Calculated properties

Formula, Symmetry, System, Functional, Theoretical bandgap energy [eV], measured
wurtzite AlSb, P63mc, -2.4% biaxial strain in the (0001) plane, HSE06@PBE, 1.48, "unstrained AlSb (phase not stated): band gap 1.6 eV (indirect, conduction minimum near X)"